Crystal	Symmetry	Case	Method	Remark	Result
periclase (magnesium monoxide)	-	bromine incorporated on the oxygen sublattice (Br_O), charge state +1, free-carrier scattering neglected, defect concentration 1 × 10²⁰ cm⁻³	HSE06 (partly with r2SCAN force constants) + T-matrix and Boltzmann transport	the same calculation in r2SCAN missed its lab check on dopants that give free carriers	mean rate of pure mass-difference scattering of phonons by defects at 2 THz 0.76 ns⁻¹; mean rate of pure mass-difference scattering of phonons by defects at 3 THz 5.5 ns⁻¹; mean rate of pure mass-difference scattering of phonons by defects at 4 THz 33 ns⁻¹; mean rate of pure mass-difference scattering of phonons by defects at 6 THz 170 ns⁻¹; mean rate of pure mass-difference scattering of phonons by defects at 8 THz 30 ns⁻¹; mean rate of pure mass-difference scattering of phonons by defects at 12 THz 19 ns⁻¹
In-Ga-Zn oxide (amorphous, 3:1:2 metal atomic ratio)	-	pristine structure from quench run 1	HSE06 ΔSCF on r2SCAN geometries	such values missed their lab check; a learned potential made the glass	shift in the average binding-energy separation (O 1s minus In 3d) with respect to crystalline In2O3 -0.08 eV; change in the average O 1s − Ga 2p binding energy difference relative to crystalline β-Ga2O3 -0.43 eV; shift in the average binding-energy separation (O 1s minus Zn 2p) with respect to crystalline ZnO -0.40 eV
amorphous Si3N4 with 4.3×10¹⁴ cm⁻² NH2 and 4.3×10¹⁴ cm⁻² NH	-	WF6 adsorbed on a full inhibitor layer of acetylacetone (enol) (bound by Hacac + NH2* → C5H7O2* + NH3; 3.4 per nm²), less one molecule per cell,, 1.16 nm² supercell	transition-state theory on r2SCAN+rVV10	not checked against measurements; one patch of a glass that a learned potential made; the slab has a lower form; with estimated vibrations	Arrhenius Ea for molecular desorption at 400 °C 0.33 eV; log10 of the desorption prefactor of the molecularly adsorbed species in s⁻¹ at 400 °C 15.5; log10 of the rate coefficient for molecular desorption in s⁻¹ at 250 °C 12.3; log10 of the rate coefficient for molecular desorption in s⁻¹ at 400 °C 13.0
[Fe(C2H3O2)(OH)(H2O)4]+ in water	-	octahedral, sextet, ligand bound by 1 carboxyl O; ligand, in any protonation state: acetate	ωB97M-V/SMD//B3LYP-D4 with no outer waters	-	q_IAO(Fe) 1.91 e; intrinsic atomic orbital charge on the acetate ligand -0.69 e; mean IAO partial charge on the H₂O ligands 0.09 e; IAO charge on the hydroxide ligand -0.58 e; intrinsic atomic orbital (IAO) charge of the most positive hydrogen 0.443 e; integrated spin density on Fe 4.32
the gas-phase reaction NbBr3 → NbBr2 + Br	-	-	ωB97M-V//PBE0-D3(BJ)	not checked against measurements	bond dissociation enthalpy at 298 K 345.9 kJ/mol; ΔrG (298 K, 1 bar) 310 kJ/mol; ΔrG (500 K, 1 bar) 285 kJ/mol; ΔrG (700 K, 1 bar) 259 kJ/mol
wurtzite ZnO with Be on 8.33% of the cation sites	-	stress-free, one quasi-random Zn44Be4O48 cell	PBEsol	not checked against measurements	kt² 6.4 %
gaseous LiH	-	name: lithium hydride	ωB97M-V//ωB97X-D3(BJ)	not checked against measurements; more diffuse functions might bind the anion more	vertical electron detachment energy of the anion 0.13 eV
amorphous Si2N2O with surface coverages of 1.7 nm⁻² for NH2, 3.4 nm⁻² for OH and 3.4 nm⁻² for NH	-	reaction Mo(CO)6 → Mo(CO)5* + CO, 1.18 nm² supercell	optB88-vdW//r2SCAN+rVV10	not checked against measurements; its edge-sharing tetrahedra may be unusually reactive; one patch of a glass that a learned potential made; the slab has a lower form	energy of the adsorbed products relative to the separated reactants -0.01 eV; reaction energy from the separated reactants to the separated products 0.19 eV; product desorption energy 0.20 eV
CH3OH* dissociation to CH3O* + H* on the CoSi2(110) surface exposing both Co and Si	-	-	RPBE//rev-vdW-DF2	-	activation barrier relative to the adsorbed reactant 0.61 eV; energy of the activated complex relative to the reactant in the gas phase 0.43 eV
an antiparallel bilayer of HfS2 in AbC AcB stacking	-	at +2% biaxial strain, sites lettered from the bottom, anions in capitals	LDA	not checked against measurements	VBM relative to the vacuum level above -6.496 eV; E_CBM w.r.t. the vacuum above the top surface -5.364 eV
diarsenic triselenide (As2Se3)	C2/m	nickel interstitial (Ni_i), each chemical potential set to the energy per atom of the pure element	rev-vdW-DF2 with HSE06 band edges	a lower state may be missing; not checked against measurements	E_form (EF at midgap) 0.41 eV; stable charge state q at midgap EF 0.00 e
the second intermediate in the aqueous cleavage of the Si-O bond of SiF3-OSiH3 (a cluster model of SiO2) by HO2⁻ (keeping its O-O bond)	-	3 further explicit waters, etchant at 1 mol/L, associative path; at this point: adduct	B3LYP-D4/C-PCM	-	Si–O(leaving group) distance 1.727 angstrom